Computed values

When Al6C3TeS2 (C2, monoclinic) is calculated with GGA-PBEsol, the formation energy is -0.33 eV per atom.

We ran r2SCAN+SOC on ordered Sn0.5Ge0.5Si4C (Cm, monoclinic) (remark: doubtful: it relaxed to a cell whose proportions differ from the given one's by over 8%) and found that its formation energy is 0.38 eV per atom.

When NaAlTe2 (C2, monoclinic) is calculated with PET-OMat-S (machine-learned potential), the formation energy is -0.68 eV per atom.

When Mo2Ge (P-31m) is calculated with GGA-PBEsol (remark: doubtful: it relaxed to a cell whose proportions differ from the given one's by over 8%), the formation energy is 0.39 eV per atom.

When Ag2AlBTeSe3 (P1) is calculated with GGA-PBEsol, the formation energy is -0.24 eV per atom.

We ran PET-OMat-S (machine-learned potential) on Ti4InSiN2 (P-6m2, hexagonal) and found that its formation energy is -1.17 eV per atom.

We ran r²SCAN on ordered AlP0.4As0.4Sb0.2 (R3m, rhombohedral) and found that its formation energy is -0.56 eV per atom.

We ran GGA-PBEsol on YIn6GaN8 (P3m1) and found that its formation energy is -0.22 eV per atom.

When A15 Nb3Pt (Pm-3n) is calculated with HSE, the formation energy is -0.51 eV per atom.

When Al2Ga2Sb3As (P3m1) is calculated with GGA-PBEsol, the formation energy is -0.17 eV per atom.

We ran vdW-DF2 on HfPdNi2Ge2 (P4mm, tetragonal) (remark: doubtful: it includes the strain energy of another functional's geometry) and found that its formation energy is -0.21 eV per atom.

When Cs3KRb2Au3I3 (Cm, monoclinic) is calculated with PET-MAD-S 1.6 (machine-learned potential), the formation energy is -1.05 eV per atom.